VNi2B12 in C2/c was studied in DFT (PBE), where its net magnetic moment μ equals 0.00 μB/atom.
Within DFT (r2SCAN), Cd4CuGaO6 in P2/m (remark: doubtful) is found to have a near-Fermi-level density of states (DOS, window half-width ≈ 0.4 eV) of 0.123 states/eV per atom.
Within GLLB-SC, Mg2CdCl6 in C2/m (remark: doubtful) is found to have an orientationally averaged effective hole mass (harmonic average) of 2.311 m₀.
CuMnO2 in P-1 (keeping the NaMnO2 lattice) was studied in DFT (PBEsol), where its net magnetic moment μ equals 0.00 μB/atom.
SmNi6Sn6 in P6/mmm was studied in DFT (PBE), where its average volume per atom equals 17.2 Å3/atom.
Within DFT (r2SCAN), LuCuCr3O8 in P3m1 is found to have a maximum local spin moment of 2.510 μB.
Within vdW-DF-C09, ordered Sc0.625Al0.375N in Pm (remark: doubtful: it includes the strain energy of another functional's geometry) is found to have an E_form of -2.08 eV atom⁻¹.
Within DFT (PBEsol), ScAuGa in P6_3mc is found to have a near-Fermi-level density of states (DOS, window half-width ≈ 0.2 eV) of 0.682 states/eV per atom.
Within DFT (PBEsol), FeTeO4 in Cmmm (remark: not the ground state) is found to have a bulk elastic modulus of 169 GPa.
LiBaGaP2 in I-4m2 (+2% uniaxial strain along [001], other dimensions held) was studied in DFT (PBEsol), where its mean nearest-neighbour (NN) spacing equals 2.647 Å, its shortest center-to-vertex distance in the Ba coordination polyhedron equals 3.377 Å and its largest Ba–ligand distance in the first coordination shell equals 3.377 Å.
Ga7AlP3As5 in Pm ((001) in-plane biaxial strain of +1%) was studied in DFT (PBEsol), where its m_e* equals 0.07 m₀.
Within DFT (r2SCAN), γ-MoC in P-6m2 is found to have a lowest Γ-point phonon frequency excluding acoustic modes (imaginary reported as negative) of 513.5 cm-1.
Within GLLB-SC, a sheet of Mg2SnSe6S is found to have an orientationally averaged effective hole mass (harmonic average) of 0.670 m₀.
Within DFT (r2SCAN), NaAgTe in P4/nmm is found to have a second-order elastic constant C13 of 23.25 GPa, a second-order elastic constant C33 of 49.13 GPa, a second-order elastic constant C44 of 12.94 GPa, a ν_H of 0.315, a longitudinal wave velocity of the polycrystalline aggregate of 2.990 km s⁻¹ and a transverse wave speed c_T in a polycrystalline solid of 1.554 km s⁻¹.
Within PET-MAD-S 1.6 (machine-learned potential), In3GaPSb3 in Amm2 is found to have an E_form of -0.25 eV atom⁻¹.
Within PBE+D3(BJ), SnO2 in P3_221 is found to have a calculated band gap of 1.89 eV. In the lab, SnO2 (P42/mnm) shows a band gap of 3.7 eV (n-type).